Computed values

Q: What does r²SCAN, at 0 K, by one route give for AgHg2InS4 (No. 31)?
A: The spontaneous polarisation is 53.1 μC/cm².